formula; method; remark; result
Ru on top of InGaAs2(110); r²SCAN with HSE06 band edges; "this method failed a lab check: a barrier's change between two contacts on one III–V crystal; this method failed a lab check: a barrier's change between two nitrides or other such compounds on Si or Ge"; "electron Schottky barrier -0.44 eV; hole Schottky barrier 0.96 eV"
Ni3Si(110) on top of Lu2O3(110); r²SCAN+rVV10 with HSE06 band edges; this method failed a lab check: a barrier's change between two metals on one substrate; "electron Schottky barrier 2.39 eV; hole Schottky barrier 3.33 eV"
Fm-3m HoAs(100) on P213 RuSi(100); r²SCAN+rVV10 with HSE06 band edges; "this method failed a lab check: a barrier's change between two metals on one substrate; 4f levels left out"; "electron Schottky barrier 0.43 eV; hole Schottky barrier 0.26 eV"
β-silicon nitride-type Si3N4(0001)–Ni(001) interface; r²SCAN+rVV10 with HSE06 band edges; -; electron Schottky barrier 4.05 eV
Ni3Sn4(001) on top of Gd3BiO3(100); r²SCAN+rVV10 with HSE06 band edges; "this method failed a lab check: a barrier's change between two metals on one substrate; 4f levels left out"; "electron Schottky barrier 0.93 eV; hole Schottky barrier -0.31 eV"
WSi2 on top of AlGaSb2(110); r²SCAN with HSE06 band edges; "this method failed a lab check: a barrier's change between two contacts on one III–V crystal; this method failed a lab check: a barrier's change between two nitrides or other such compounds on Si or Ge"; "electron Schottky barrier 0.32 eV; hole Schottky barrier 0.53 eV"
InGaAs2/a-Ga2Zr2O7 interface; r²SCAN with hybrid band edges; "a learned potential made the glass; this method failed its lab check"; "electron tunneling barrier 2.18 eV; hole tunneling barrier 2.948 eV"
YCu5(0001) on top of MgB4(100); r²SCAN+rVV10 with HSE06 band edges; this method failed a lab check: a barrier's change between two metals on one substrate; "electron Schottky barrier 0.97 eV; hole Schottky barrier -0.30 eV"